Calculated properties

Within r2SCAN+rVV10, a gain peak (mostly the antisymmetric C-H stretch of CH3 bonded to N; the higher in wavenumber of 2 such) in the infrared difference spectrum (after less before, reacting groups only, field normal to the surface, 20 cm-1 line width) of the step Si-H* + HfCp(NMe2)3 → Si-Hf(C5H5)(NMe2)2* + HNMe2 on H–Si(100)(2×1) with one Si–H bond per dimer atom (computational cell 1.2 nm² in area) (remark: not checked against measurements; this method's intensities are noisy on Si and Ge, and weak ones by twofold or more; the product may have lower forms) is found to have an infrared intensity per cell of a single line as high as the gain peak of 2.8 km/mol.
Within LAK on r2SCAN geometries, an O atom (bonded to 1 In, 1 Ga and 1 Zn; 3.78 Å from the defect) at interstitial H (charge -1; as a hydroxyl; nearest metals Zn at 2.1 Å, Ga at 2.3 Å, Ga at 2.5 Å, In at 2.9 Å and In at 3.2 Å) in a-InGaZnO4 (cooling rate 270 K/ps) (remark: such values missed their lab check; a learned potential made the glass; metals trap two of the electrons, and in HSE06 such forms are almost never as stable as charge +1; includes a lasting rearrangement of the glass) is found to have a nuclear quadrupole coupling constant C_Q of ¹⁷O of 5.99 MHz.